First-principles data

| compound | symmetry | case | functional | remark | surface formation energy [J/m^2] |
|---|---|---|---|---|---|
| cubic HgTe3 (100) | Im-3m | - | r2SCAN+rVV10 | - | 0.38 |
| tetragonal SiAs12O20 (100) | I-4 | - | DFT (r2SCAN) | perhaps lowered by a distortion | 0.41 |
| tetragonal ordered Ba0.5Sr0.5AgO2 (103) | P4/mmm | - | DFT (r2SCAN) | - | 0.86 |
| tetragonal AgCdSCl (100) | P4/mmm | - | DFT (r2SCAN) | perhaps lowered by a distortion | 0.26 |
| beta-CrPO4 | Cmcm | (111) surface | r2SCAN+U | - | 1.22 |
| tetragonal Ta6MnFe17Ga8 (001) | I4mm | - | DFT (r2SCAN) | - | 2.50 |
| Sc2MoC2N | P63/mmc | (10-11) surface | DFT (r2SCAN) | perhaps lowered by a distortion | 2.05 |
| monoclinic Hf6CN5 (131) | C2/m | - | DFT (r2SCAN) | - | 1.75 |
| Zn2BiSb3 | P41 | (110) surface | DFT (r2SCAN) | - | 0.48 |
| trigonal Cs4PrDy2BiSeS7 (11-20) | P3m1 | - | DFT (r2SCAN) | - | 0.51 |
| hexagonal ordered Hf0.5Zr0.5 (10-13) | P-6m2 | - | DFT (r2SCAN) | - | 1.98 |
| cubic Ni2ZrAl (331) | Fm-3m | non-spin-polarized | DFT (r2SCAN) | - | 2.00 |
| monoclinic AgMg2InSe4 (111) | Cm | - | r2SCAN+rVV10 | - | 0.56 |
| Hg2GeSe4 | Pc | (110) surface | r2SCAN+rVV10 | - | 0.41 |
| orthorhombic ZnBeTe2 (210) | Pna21 | - | DFT (r2SCAN) | - | 0.33 |
| K3CuO2F2 | Immm | (103) surface | r2SCAN+rVV10 | - | 0.46 |
| cubic LaPt4Ag (110) | F-43m | - | DFT (r2SCAN) | - | 1.55 |
| monoclinic LaScP2O2N4 (010) | C2/c | - | DFT (r2SCAN) | - | 1.03 |
| YScO3 | R-3 | (10-11) surface | r2SCAN+rVV10 | - | 1.67 |
| SrGa2TiN4 | P3121 | (10-10) surface | DFT (r2SCAN) | - | 1.70 |
| rock-salt PbS (210) | - | - | r2SCAN+rVV10 | - | 0.44 |
| cubic Ba2HfNbO6 (111) | Fm-3m | - | r2SCAN+rVV10 | - | 1.84 |
| K2NaMoO3F3 | R3 | (11-20) surface | r2SCAN+rVV10 | - | 0.58 |
| orthorhombic TlTa3O8F2 (110) | Cmmm | - | DFT (r2SCAN) | may be polar | 1.06 |